DFT results

PET-OMat-S (machine-learned potential) run on GeHfS2Te2 (P-3m1) (remark: doubtful: it includes the strain energy of another functional's geometry) finished: E_f = -0.4 eV per atom
PBEsol run on BaPbF6 (barium hexafluoroplumbate) (R-3) finished: E_f = -2.7 eV per atom
r2SCAN run on ScSn2TaO6 (Fm-3m) finished: E_f = -2.4 eV per atom
SCAN+rVV10 run on ordered Ga0.2In0.8P0.4As0.6 (R3m) (remark: doubtful: it includes the strain energy of another functional's geometry) finished: E_f = -0.3 eV per atom